Computed values

Task: estimate the HSE06 result for ScAl2BN4 (P2/m).
Answer: crystallographic density D_x 3.962 g cm⁻³, mean nearest-neighbour distance 1.895 Å, unit-cell edge length a 5.184 Å, lattice parameter b 2.770 Å, c-axis lattice parameter 5.294 Å and conventional-cell β 113.9 deg

Task: estimate the PBEsol result for Pd5Zn (C2/m).
Answer: crystallographic density D_x 11.54 g cm⁻³, mean nearest-neighbour distance 2.713 Å, unit-cell edge length a 4.721 Å, lattice parameter b 8.193 Å, c-axis lattice parameter 4.719 Å and conventional-cell β 109.7 deg

Q: What does HSE06 give for SbAs3S4Te2 (Cm)?
A: The crystallographic density D_x is 3.657 g cm⁻³, the mean nearest-neighbour distance is 2.384 Å, the unit-cell edge length a is 12.16 Å, the lattice parameter b is 7.599 Å, the c-axis lattice parameter is 8.062 Å and the conventional-cell β is 117.2 deg.

Q: What does r²SCAN give for Zr3Rh2Cu (P4/mmm)?
A: The crystallographic density D_x is 8.576 g cm⁻³, the mean nearest-neighbour distance is 2.832 Å, the unit-cell edge length a is 3.304 Å, the c-axis lattice parameter is 9.632 Å and the Rh-site bond length averaged over the 14 nearest neighbours is 3.023 Å.

Task: estimate the r²SCAN result for Pb8S5Se3 (C2/m) (C2/m order with 38% unlike pairs).
Answer: crystallographic density D_x 7.699 g cm⁻³, mean nearest-neighbour distance 2.998 Å, unit-cell edge length a 18.66 Å, lattice parameter b 4.277 Å, c-axis lattice parameter 14.20 Å and conventional-cell β 128.5 deg

Task: estimate the PBEsol result for Nb2Ru7Co3 (Pm).
Answer: crystallographic density D_x 11.23 g cm⁻³, mean nearest-neighbour distance 2.570 Å, unit-cell edge length a 4.619 Å, lattice parameter b 2.695 Å, c-axis lattice parameter 12.71 Å and conventional-cell β 90.11 deg

Task: estimate the r²SCAN result for Mg4Pt3In (P4/mmm).
Answer: crystallographic density D_x 9.835 g cm⁻³, mean nearest-neighbour distance 2.775 Å, unit-cell edge length a 4.222 Å, c-axis lattice parameter 7.550 Å and average distance from the Pt site to its first coordination shell 2.886 Å

Task: estimate the r²SCAN result for InAl3AsSb3 (R3m).
Answer: crystallographic density D_x 4.516 g cm⁻³, mean nearest-neighbour distance 2.616 Å, unit-cell edge length a 4.360 Å, c-axis lattice parameter 42.61 Å and As-site bond length averaged over the 4 nearest neighbours 2.612 Å

Task: estimate the PBEsol result for Rb2ZnSnTe4 (I-42m).
Answer: crystallographic density D_x 5.285 g cm⁻³, mean nearest-neighbour distance 2.927 Å, unit-cell edge length a 8.736 Å, c-axis lattice parameter 7.126 Å and Zn-site bond length averaged over the 4 nearest neighbours 2.702 Å

Q: What does r²SCAN give for TaMoCo5Pt (P4/mmm)?
A: The crystallographic density D_x is 13.00 g cm⁻³, the mean nearest-neighbour distance is 2.538 Å, the unit-cell edge length a is 3.704 Å, the c-axis lattice parameter is 7.136 Å and the Pt-site bond length averaged over the 12 nearest neighbours is 2.629 Å.

Task: estimate the HSE06 result for K2InBiI6 (R3).
Answer: crystallographic density D_x 4.006 g cm⁻³, mean nearest-neighbour distance 3.217 Å, unit-cell edge length a 8.625 Å, c-axis lattice parameter 22.46 Å and K-site bond length averaged over the 6 nearest neighbours 3.616 Å

Task: estimate the r²SCAN result for KBiN2 (Fd-3m).
Answer: crystallographic density D_x 4.294 g cm⁻³, mean nearest-neighbour distance 2.524 Å, unit-cell edge length a 9.488 Å and Bi-site bond length averaged over the 4 nearest neighbours 2.054 Å

Q: What does r²SCAN give for MoZn4Cd2 (I4/mmm)?
A: The crystallographic density D_x is 7.782 g cm⁻³, the mean nearest-neighbour distance is 2.794 Å, the unit-cell edge length a is 5.628 Å, the c-axis lattice parameter is 7.846 Å and the Mo-site bond length averaged over the 12 nearest neighbours is 2.801 Å.

Q: What does PBEsol give for Lu2IrCo (P4/mmm)?
A: The crystallographic density D_x is 14.23 g cm⁻³, the mean nearest-neighbour distance is 2.835 Å, the unit-cell edge length a is 4.644 Å, the c-axis lattice parameter is 3.253 Å and the Lu-site bond length averaged over the 8 nearest neighbours is 2.835 Å.

Task: estimate the r²SCAN result for Ga5P2BiSb2 (R3m).
Answer: crystallographic density D_x 5.540 g cm⁻³, mean nearest-neighbour distance 2.503 Å, unit-cell edge length a 4.178 Å, c-axis lattice parameter 51.34 Å and average distance from the Ga site to its first coordination shell 2.559 Å

Task: estimate the r²SCAN result for Sr2Fe3O5 (Cmmm) (antiferromagnetic order between adjacent (001) planes).
Answer: crystallographic density D_x 5.083 g cm⁻³ and mean nearest-neighbour distance 2.101 Å

Task: estimate the r²SCAN result for Al7As5Sb2 (R3m).
Answer: crystallographic density D_x 3.877 g cm⁻³, mean nearest-neighbour distance 2.492 Å, unit-cell edge length a 4.115 Å, c-axis lattice parameter 70.71 Å and Al-site bond length averaged over the 4 nearest neighbours 2.523 Å

Task: estimate the PBEsol result for MnAuIn (I4mm).
Answer: crystallographic density D_x 11.74 g cm⁻³, mean nearest-neighbour distance 2.761 Å, unit-cell edge length a 3.084 Å, c-axis lattice parameter 10.90 Å and In-site bond length averaged over the 10 nearest neighbours 2.939 Å

Task: estimate the r²SCAN result for Hf2ZrCrN4 (Pmmm).
Answer: crystallographic density D_x 10.31 g cm⁻³, mean nearest-neighbour distance 2.201 Å, unit-cell edge length a 3.157 Å, lattice parameter b 4.506 Å, c-axis lattice parameter 6.298 Å and Cr-site bond length averaged over the 6 nearest neighbours 2.186 Å

Task: estimate the r²SCAN result for K2CuAgHf2Te6 (Amm2).
Answer: crystallographic density D_x 6.310 g cm⁻³, mean nearest-neighbour distance 2.853 Å, unit-cell edge length a 11.03 Å, lattice parameter b 4.173 Å, c-axis lattice parameter 15.69 Å and average distance from the Te site to its first coordination shell 2.830 Å

Q: What does PBEsol give for MoTe2F (R-3m)?
A: The crystallographic density D_x is 6.914 g cm⁻³, the mean nearest-neighbour distance is 2.443 Å, the unit-cell edge length a is 3.509 Å, the c-axis lattice parameter is 25.01 Å and the Mo-site bond length averaged over the 6 nearest neighbours is 2.723 Å.

Task: estimate the r²SCAN result for Ta2TiGe (Cmcm).
Answer: crystallographic density D_x 12.08 g cm⁻³, mean nearest-neighbour distance 2.736 Å, unit-cell edge length a 6.031 Å, lattice parameter b 9.444 Å, c-axis lattice parameter 4.655 Å and Ta-site bond length averaged over the 12 nearest neighbours 2.881 Å

Task: estimate the PBEsol result for CrPt9Ag2 (P4/mmm) (spins alternating (100) planes).
Answer: crystallographic density D_x 18.70 g cm⁻³ and mean nearest-neighbour distance 2.731 Å

Q: What does r²SCAN give for SrMgNiPdSi2 (Cm)?
A: The crystallographic density D_x is 4.982 g cm⁻³ and the mean nearest-neighbour distance is 2.602 Å.

Q: What does r2SCAN+D3(BJ) give for Cu2ZrTe3 (P21/m)?
A: The crystallographic density D_x is 6.483 g cm⁻³, the mean nearest-neighbour distance is 2.644 Å, the unit-cell edge length a is 7.555 Å, the lattice parameter b is 3.981 Å, the c-axis lattice parameter is 10.57 Å and the conventional-cell β is 104.4 deg.

Task: estimate the PBEsol result for ZrPt2Si2 (I4/mmm).
Answer: crystallographic density D_x 11.31 g cm⁻³, mean nearest-neighbour distance 2.472 Å, unit-cell edge length a 3.934 Å, c-axis lattice parameter 10.20 Å and Pt-site bond length averaged over the 4 nearest neighbours 2.429 Å

Q: What does HSE06 give for K2InH5 (P4/mmm)?
A: The crystallographic density D_x is 2.276 g cm⁻³, the mean nearest-neighbour distance is 2.179 Å, the unit-cell edge length a is 6.068 Å, the c-axis lattice parameter is 3.925 Å and the In-site bond length averaged over the 6 nearest neighbours is 1.939 Å.

Q: What does PBEsol give for C15 ZrFe2 (Fd-3m) (-1% biaxial strain in the (001) plane)?
A: The crystallographic density D_x is 8.218 g cm⁻³, the mean nearest-neighbour distance is 2.563 Å, the distance from iron to the closest atom in its first coordination shell is 2.421 Å, the longest Fe–neighbour distance in the first coordination sphere is 2.447 Å and the out-of-plane strain ε_⊥ for the (001) orientation is 1.081 %.
In experiments on unstrained ZrFe2 (Fd-3m), the density is 7.7 g/cm³.

Task: estimate the r²SCAN result for KNbS3 (Pm-3m).
Answer: crystallographic density D_x 3.312 g cm⁻³, mean nearest-neighbour distance 2.628 Å, unit-cell edge length a 4.855 Å and S-site bond length averaged over the 2 nearest neighbours 2.427 Å

Q: What does r²SCAN give for VCu (P4/mmm)?
A: The crystallographic density D_x is 7.743 g cm⁻³ and the Cu-site bond length averaged over the 12 nearest neighbours is 2.597 Å.

Task: estimate the PBEsol result for VMnCoNi (Pmmm) (remark: doubtful).
Answer: crystallographic density D_x 8.565 g cm⁻³, mean nearest-neighbour distance 2.469 Å, unit-cell edge length a 3.448 Å, lattice parameter b 3.534 Å, c-axis lattice parameter 3.556 Å and Mn-site bond length averaged over the 12 nearest neighbours 2.484 Å

Task: estimate the PBEsol result for BeHgZn2Te4 (R3m).
Answer: crystallographic density D_x 6.300 g cm⁻³, mean nearest-neighbour distance 2.579 Å, unit-cell edge length a 4.283 Å, c-axis lattice parameter 42.35 Å and Te-site bond length averaged over the 4 nearest neighbours 2.636 Å